With r2SCAN meta-GGA, we obtain for a (100)-oriented Fe₈Ni surface (space group I4/mmm) (film 8.4 angstroms in thickness) a workfunction of 3.71 eV. Calculations on the point defect V_As× in SrRhAs (space group P6₃/mmc) (calculated in a cell of 24 atoms) with HSE06 hybrid DFT yield a density of states N(E) averaged over approximately E_F ± 0.4 eV of 0.594 states/eV per atom. Calculations on a (010)-oriented YGe₂NbO₆ surface (space group Amm2) (film 6.2 angstroms in thickness) with HSE06 hybrid DFT yield an avg. NN distance r_NN of 1.883 Å, a film thickness (nucleus to nucleus) of 5.712 Å and a shortest interatomic contact of 1.717 Å. With r2SCAN meta-GGA, we obtain for the point defect Hᵢ× in Ti₂Au (space group I4/mmm) (27-atom host supercell, Ti-rich regime) an energy of formation of -0.51 eV. With r2SCAN meta-GGA, we obtain for Zr₄TaNb₄V₃N₄ (space group I4mm) a volume of 14.5 Å³/atom. With DFT (PBEsol), we obtain for a (100)-oriented TaRh₂Al surface (space group I4/mmm) (film 10.1 angstroms in thickness) a density of states N(E) averaged over approximately E_F ± 0.2 eV of 0.647 states/eV per atom. Calculations on the point defect Se_As (site 2 of 4) in Ga₃Al₄As₇ (space group Imm2) (1 in every 14 substituted) with DFT-LDA yield a computed max. energy gap near E_F of 0.881 eV and a computed electronic gap between occupied and empty levels of 0.000 eV. With DFT (PBEsol), we obtain for Cs₂RhF₆ (space group P3̄m1) a volume of 18.2 Å³/atom. Calculations on a (112̄0)-oriented HgSnSe surface (space group P3m1) (film 10.3 angstroms in thickness) with DFT-LDA (remark: doubtful: it includes the strain energy of another functional's geometry) yield a surface formation energy of 0.41 J/m2. With HSE12, we obtain for Ga substituting for B in Ta2FeB2 (space group P4/mbm) (1 in 12) a density of states N(E) averaged over approximately E_F ± 0.4 eV of 0.195 states/eV per atom, a near-E_F spin polarization of -6.30 %, a total magnetic moment per cell of 14.19 Bohr magnetons and a largest atomic spin magnetic moment of 2.997 Bohr magnetons. With DFT (PBEsol), we obtain for Ta substituting for Nb (5-fold site) in Ba2Nb5O9 (space group P4/mmm) (1 in 10) a substitution energy E_sub of -0.01 eV. Calculations on S substituting for F (site 1 of 2) in Rb3SbF6 (space group R3) (1 in 24) with r2SCAN meta-GGA yield a computed max. energy gap near E_F of 2.412 eV and a computed electronic gap between occupied and empty levels of 0.693 eV. Calculations on a (100)-oriented InGaWO₆ surface (space group P4̄2₁m) (film 7.0 angstroms in thickness) with r²SCAN+rVV10 yield a surface formation energy of 1.29 J/m2. With r2SCAN meta-GGA, we obtain for MgCd₄SeTe₄ (space group Cm) a volume of 33.6 Å³/atom. Calculations on a neutral H vacancy in Ca5Ge3H (space group I4/mcm) (36-atom cell, from the pure elements) with HSE06 hybrid DFT (remark: doubtful: it includes the strain energy of another functional's geometry) yield an energy of formation of 0.58 eV. With DFT (PBEsol), we obtain for MgCdZnTe3 (space group Imm2) a B_0 of 42 GPa.